Simulation summary

gas-phase reaction NbEtCl4 → NbCl4 + Et
functional: r²SCAN-D4//PBE0-D3(BJ)
remark: not checked against measurements
ΔH_diss(298 K) of the bond: 149.5 kJ/mol

gas-phase reaction SiH3(OSiH3) → SiH3 + OSiH3
functional: PBE0-D3(BJ)
remark: not checked against measurements
ΔH_diss(298 K) of the bond: 505.8 kJ/mol
reaction entropy change at 298 K, 1 bar: 153 J/(mol K)

gas-phase reaction BMe2I → BMe2 + I
functional: CCSD(T)//PBE0-D3(BJ)
remark: not checked against measurements
ΔH_diss(298 K) of the bond: 359.5 kJ/mol

gas-phase reaction GeMe3(iPr-amd) → GeMe3 + iPr-amd, iPr-amd: N,N'-diisopropylacetamidinato
functional: PBE0-D3(BJ)
remark: not checked against measurements
ΔH_diss(298 K) of the bond: 305.5 kJ/mol
reaction entropy change at 298 K, 1 bar: 213 J/(mol K)